* tetragonal La4Mg3Sc [P4/mmm, #123]: r2SCAN Vzz(Sc) 1.59 ×10²¹ V/m², EFG asymmetry parameter η at the Sc site 0.00, unsigned quadrupole coupling constant (QCC) of Sc 8.45 MHz, Sc NQR frequency ν_NQR (highest line) 1.81 MHz
* Pd(BF4)F [C2/c]: r2SCAN+rVV10 Vzz(B) -1.03 ×10²¹ V/m², EFG asymmetry parameter η at the B site 0.78, unsigned quadrupole coupling constant (QCC) of B 1.01 MHz, B NQR frequency ν_NQR (highest line) 0.554 MHz
* CaAg2Zn9 [R-3m]: r2SCAN Vzz(Ca) 1.34 ×10²¹ V/m², EFG asymmetry parameter η at the Ca site 0.00, unsigned quadrupole coupling constant (QCC) of Ca 1.32 MHz, Ca NQR frequency ν_NQR (highest line) 0.283 MHz, Vzz(Ag) 0.27 ×10²¹ V/m², EFG asymmetry parameter η at the Ag site 0.00
* YCrWO6 [Pna21]: r2SCAN+U Vzz(W) -14.3 ×10²¹ V/m², EFG asymmetry parameter η at the W site 0.58
* monoclinic CsGeORbSSe [C2/m, #12]: r2SCAN+rVV10 Vzz(O) -9.30 ×10²¹ V/m², EFG asymmetry parameter η at the O site 0.95, unsigned quadrupole coupling constant (QCC) of O 5.76 MHz, O NQR frequency ν_NQR (highest line) 1.53 MHz, Vzz(Se) 36.9 ×10²¹ V/m², EFG asymmetry parameter η at the Se site 0.19
* orthorhombic AgCl4Cs2Rb [Cmcm, #63]: r2SCAN+rVV10 Vzz(Cs) -7.16 ×10²¹ V/m², EFG asymmetry parameter η at the Cs site 0.70, unsigned quadrupole coupling constant (QCC) of Cs 0.594 MHz, Cs NQR frequency ν_NQR (highest line) 0.121 MHz, Vzz(Rb) -2.15 ×10²¹ V/m², EFG asymmetry parameter η at the Rb site 0.32
* orthorhombic GaO3V [Cmcm, #63]: r2SCAN+U Vzz(Ga) 3.29 ×10²¹ V/m², EFG asymmetry parameter η at the Ga site 0.21, unsigned quadrupole coupling constant (QCC) of Ga 13.6 MHz, Ga NQR frequency ν_NQR (highest line) 6.86 MHz, Vzz(V) 4.55 ×10²¹ V/m², EFG asymmetry parameter η at the V site 0.86
* RbAg2AsO4 [I-42m]: r2SCAN Vzz(Rb) -1.69 ×10²¹ V/m², EFG asymmetry parameter η at the Rb site 0.00, unsigned quadrupole coupling constant (QCC) of Rb 5.46 MHz, Rb NQR frequency ν_NQR (highest line) 2.73 MHz, Vzz(Ag) 10.1 ×10²¹ V/m², EFG asymmetry parameter η at the Ag site 0.00